Calculated properties

compound & space group & system & theory & remark & result \\
\hline
nitrogen atom adsorbed on Al/Co-terminated CoAl (110) at an AlCl precoverage of 6.6 per nm² & - & periodic surface cell of 0.91 square nanometres & rev-vdW-DF2 & this method missed its lab check on clean surfaces & formation energy with NH3(g) and H2(g) as reference states 0.51 eV; ΔE_ads relative to the clean surface (positive = weaker adsorption) 0.46 eV \\
amorphous Ga-Zn oxide (Ga:Zn = 1:2) & - & Zn atom (bonded to 4 O at 1.91 to 2.15 Å), defect-free, quenched sample 5 & LAK on r2SCAN geometries & such values missed their lab check; a learned potential made the glass; the sign means little, as η is near 1 & nuclear quadrupole coupling constant C_Q of ⁶⁷Zn 24.9 MHz \\
amorphous SiO2 with 4.1 Si-CH3 per nm² & - & band of the symmetric Si-C stretch of CH3 bonded to Si (one mode per cell), slab model with a cell area of 1.5 nm² & r2SCAN+rVV10 & one small patch, and a learned potential made the glass; less sure, as it couples to atoms that were held & share of the assigned vibration in the band 70 % \\
C & Fd-3m & Zr on C's site, charge +1, spin 1/2, about Cs symmetry, nucleus: C with 4 C at 1.48 to 1.57 Å, 3.28 Å from the atom with the most spin, mean of 2 alike & PBEsol on HSE06 geometries & - & ¹³C isotropic hyperfine parameter a_iso 11.8 MHz; ¹³C anisotropic hyperfine parameter b (A∥ = a + 2b) 0.70 MHz; local spin population from Voronoi analysis 0.006 electrons \\